Computed values

DFT-r2SCAN gives Ag2ZnGeTe4 (space group I-4) a bulk modulus of 46 GPa.